* Na2SiO3 [Cmc21]: r2SCAN meta-GGA electronic contribution to the dielectric constant from r2SCAN 2.32
* rhombohedral CuLuO2 [R-3m, #166]: r2SCAN meta-GGA electronic contribution to the dielectric constant from r2SCAN 4.79
* orthorhombic KRbCsTe3 [Amm2, #38]: r2SCAN meta-GGA electronic contribution to the dielectric constant from r2SCAN 4.04
* tetragonal MgSO4 [I-4, #82]: r2SCAN meta-GGA electronic contribution to the dielectric constant from r2SCAN 1.94
* orthorhombic SrLi2H4 [Cmmm, #65]: r2SCAN meta-GGA electronic contribution to the dielectric constant from r2SCAN 3.43
* Ca(NH2)2 [I41/amd]: r2SCAN meta-GGA electronic contribution to the dielectric constant from r2SCAN 2.85
* Ga4SeS5 [P1]: r2SCAN meta-GGA electronic contribution to the dielectric constant from r2SCAN 5.96
* trigonal BaNaAsO4 [P3m1, #156]: r2SCAN meta-GGA electronic contribution to the dielectric constant from r2SCAN 2.93